Computed values

aqueous conversion of [TaO(C4H5O4)(OH)2(H2O)2] (distorted octahedral, singlet, ligand bound by 1 carboxyl O, protonated at carboxyl O) to [Ta(C4H4O4)(OH)3(H2O)] (octahedral, singlet, ligand bound by 2 carboxyl O), balanced by liquid water; ligand, in any protonation state: succinate | LC-ωPBE-D3(BJ)/SMD//B3LYP-D4 with no outer waters (remark: not checked against measurements) | ΔG° at 25 °C -3.2 kJ mol⁻¹
hydrogen-terminated germanium (100)-(2×1) with one hydrogen atom at each end of every dimer, band of the antisymmetric Hf-Cl stretch of Cl bonded to Hf (2 modes per cell) at the reacting site after the step Ge-H* + HfCl4 → Ge-HfCl3* + HCl, simulation cell of 1.3 nm² | r2SCAN+rVV10 (remark: the product may have lower forms) | intensity-weighted mean harmonic frequency 395 cm^-1 | harmonic wavenumber after deuteration (H → D) 395 cm^-1
gas-phase reaction Ba(hfac)2 → Ba(hfac) + hfac, hfac: hexafluoroacetylacetonato | a collision-limit estimate on ωB97M(2)//PBE0-D3(BJ) (remark: not checked against measurements) | log10 of the upper-bound first-order rate constant (s⁻¹) in the high-pressure limit at 200 °C -33.5 | log10 of the upper-bound first-order rate constant (s⁻¹) in the high-pressure limit at 300 °C -24.0 | log10 of the upper-bound first-order rate constant (s⁻¹) in the high-pressure limit at 400 °C -17.3
aqueous conversion of [Pb(CH2N5)(H2O)4]⁺ (roughly square pyramidal, singlet, ligand bound by 1 ring N) to [Pb(CH2N5)(H2O)3]⁺ (seesaw, singlet, ligand bound by 1 ring N), balanced by liquid water; ligand, in any protonation state: 5-aminotetrazolate | PBE0-D3(BJ)/SMD//B3LYP-D4 with no outer waters (remark: not checked against measurements) | ΔG° at 25 °C 2.0 kJ mol⁻¹
Pca2_1 Hf0.5Zr0.5O2 (010) slab in vacuum (4 cation layers), spontaneous polarization along c, Hf and Zr on alternating atomic planes, 2:1 F-for-O exchange, 2 O replaced per 27 Å² of each surface | r2SCAN+rVV10 (remark: the same calculation in HSE06 missed its lab check; it may have no barrier to the lower form; only metastable; the k-mesh can miss a band edge) | depth of the bulk valence band maximum below the higher of the two surface vacuum levels 9.96 eV | ionization energy (IE) from the bulk VBM to the lower of the two faces' vacuum levels 7.87 eV
a-InGaZnO4, O atom (bonded to 2 In and 1 Zn; 3.36 Å from the defect) at an O vacancy (charge +2; the missing O was bonded to 2 In and 1 Ga; nearest metals Ga at 2.4 Å, In at 2.5 Å, In at 2.5 Å, Ga at 3.0 Å and Zn at 3.1 Å) | DFT (r2SCAN) (remark: such values missed their lab check; a learned potential made the glass) | ¹⁷O quadrupolar coupling constant C_Q 6.03 MHz | ηQ 0.46
4H polytype of SiC (P6₃mc) in which phosphorus occupies 0.781% of the carbon sites (3.8×10²⁰ dopants per cm³), periodic array of neutral dopants, site beside 4 Si (quasi-cubic), at the undoped r2SCAN lattice, a competing form, moved to the site beside 4 Si (hexagonal), site symmetry 3m | DFT (r2SCAN) (remark: not checked against measurements) | E_rel vs. the preferred configuration of 3m site symmetry 0.00 eV | mean P nearest-neighbour bond length 2.145 angstrom | shortest bond length around P 2.141 angstrom | longest P nearest-neighbor bond length 2.156 angstrom | off-centre displacement of phosphorus 0.00 angstrom
reaction O2* → 2 O* on Al-terminated RuAl(100) precovered with 16.7 O per nm², A = 1.07 nm² | rev-vdW-DF2 (remark: not checked against measurements; the surface itself rearranges; the layer rearranges into a lower form than its reference; it may split as it lands; the layer has a lower arrangement that the search missed) | ΔE_rxn (species adsorbed separately) -8.00 eV